Crystal, Symmetry, Functional, Result
tin diselenide, "P-3m1, trigonal", r²SCAN+rVV10, layer electron affinity 5.23 eV; layer thickness between outermost nuclei 3.15 Å; layer strain when freed -0.3 %; layer spacing in the crystal 6.23 Å; shortest contact between layers 3.79 Å
lead sulfide, "I4/mmm, tetragonal", r²SCAN+rVV10, layer electron affinity 2.52 eV; layer thickness between outermost nuclei 2.88 Å; layer strain when freed 0.2 %; layer spacing in the crystal 6.51 Å; shortest contact between layers 3.65 Å
Br3IMn2, "P-3m1, trigonal", r²SCAN+U+rVV10, layer electron affinity 3.35 eV; layer net moment 10 μB per formula unit; layer thickness between outermost nuclei 3.58 Å; layer strain when freed 0.0 %; layer spacing in the crystal 6.49 Å; shortest contact between layers 3.96 Å
P2S3, Pmn21, r²SCAN+rVV10, layer electron affinity 3.58 eV; layer thickness between outermost nuclei 2.40 Å; layer spacing in the crystal 5.22 Å; shortest contact between layers 3.61 Å
MgSb2Te4, R-3m, r²SCAN+rVV10, layer electron affinity 3.93 eV; layer thickness between outermost nuclei 10.71 Å; layer strain when freed -0.3 %; layer spacing in the crystal 13.75 Å; shortest contact between layers 3.94 Å
C8H7EuO9S, "P-1, triclinic", r²SCAN+rVV10, layer electron affinity 6.48 eV; layer net moment 6 μB per formula unit; layer thickness between outermost nuclei 8.86 Å; layer spacing in the crystal 8.70 Å; shortest contact between layers 1.84 Å
tellurium trioxide, "C2/m, monoclinic", r²SCAN+rVV10, layer electron affinity 6.25 eV; layer thickness between outermost nuclei 2.17 Å; layer strain when freed 0.0 %; layer spacing in the crystal 4.69 Å; shortest contact between layers 2.95 Å
In3Se3Te, "R-3, rhombohedral", r²SCAN+rVV10, layer electron affinity 4.93 eV; layer thickness between outermost nuclei 6.75 Å; layer strain when freed -0.3 %; layer spacing in the crystal 9.76 Å; shortest contact between layers 3.77 Å
TeSe2, P-3m1, r²SCAN+rVV10, layer electron affinity 5.07 eV; layer thickness between outermost nuclei 3.32 Å; layer strain when freed -0.4 %; layer spacing in the crystal 6.11 Å; shortest contact between layers 3.59 Å
Br6Na2Zr, "P-31m, trigonal", r²SCAN+rVV10, layer electron affinity 4.36 eV; layer thickness between outermost nuclei 3.09 Å; layer strain when freed 0.4 %; layer spacing in the crystal 6.29 Å; shortest contact between layers 3.86 Å
N3O9Yb, "P21/c, monoclinic", r²SCAN+rVV10, layer electron affinity 7.70 eV; layer thickness between outermost nuclei 9.50 Å; layer spacing in the crystal 10.82 Å; shortest contact between layers 2.89 Å
Cu2F8Ge, "C2/m, monoclinic", r²SCAN+rVV10, layer electron affinity 6.25 eV; layer thickness between outermost nuclei 2.44 Å; layer spacing in the crystal 3.58 Å; shortest contact between layers 2.60 Å
F5TeTl, "Pnma, orthorhombic", r²SCAN+rVV10, layer electron affinity 2.47 eV; layer thickness between outermost nuclei 6.64 Å; layer spacing in the crystal 8.28 Å; shortest contact between layers 2.88 Å
Mn2ZrF8·6H2O, "C2/c, monoclinic", r²SCAN+U+rVV10, layer electron affinity 0.88 eV; layer thickness between outermost nuclei 6.45 Å; layer spacing in the crystal 5.81 Å; shortest contact between layers 1.64 Å
CoMn2O6, "P-31m, trigonal", r²SCAN+U+rVV10, layer electron affinity 6.72 eV; layer net moment 7 μB per formula unit; layer thickness between outermost nuclei 1.89 Å; layer strain when freed 0.0 %; layer spacing in the crystal 4.41 Å; shortest contact between layers 3.00 Å
diindium pentatelluride, "C2/c, monoclinic", r²SCAN+rVV10, layer electron affinity 3.87 eV; layer thickness between outermost nuclei 4.13 Å; layer spacing in the crystal 6.78 Å; shortest contact between layers 3.87 Å